We ran DD-RSH-CAM on Na4BaP2 (R-3m, No. 166) (constrained to the Na4BaAs2 lattice) and found that its computed smallest direct gap is 1.272 eV. When TiTaInC (P-6m2, No. 187) is calculated with r2SCAN+SOC, the volume is 15.1 Å³ per atom. When CuGaZn (P4/nmm, No. 129) is calculated with optB86b-vdW, the density of states within about 0.2 eV of the Fermi level is 0.330 states/eV per atom. When Cs2SrF4 (I4/mmm, No. 139) is calculated with HSE06+BSE, the binding energy of the lowest direct exciton is 1.375 eV, the energy of the lowest bright exciton is 6.245 eV and the refractive index at 589 nm with excitons is 1.571.